Calculated properties

Task: estimate the DFT (r2SCAN) result for Zr₄Ga₃ (space group P6/mmm).
Answer: density of states at the Fermi energy 0.35 per eV per atom

Task: estimate the DFT (r2SCAN) result for SrMgIn4 (space group Immm).
Answer: density of states at the Fermi energy 0.36 per eV per atom

Q: What does DFT (r2SCAN) give for SrY₂In₃ (space group P4/mmm)?
A: The density of states at the Fermi energy is 0.60 per eV per atom.

Q: What does r²SCAN+rVV10 give for SmTe3 (space group Cmcm)?
A: The density of states at the Fermi energy is 0.20 per eV per atom.

Task: estimate the DFT (r2SCAN) result for EuMgGe (space group Pnma).
Answer: density of states at the Fermi energy 0.41 per eV per atom

Q: What does DFT (r2SCAN) give for La2CoN2 (space group I4/mmm)?
A: The density of states at the Fermi energy is 0.34 per eV per atom.

Task: estimate the DFT (r2SCAN) result for Nb₃AuGa₂ (space group Cmmm).
Answer: density of states at the Fermi energy 0.39 per eV per atom

Task: estimate the DFT (r2SCAN) result for MgRhBi₂ (space group P3̄m1).
Answer: density of states at the Fermi energy 0.39 per eV per atom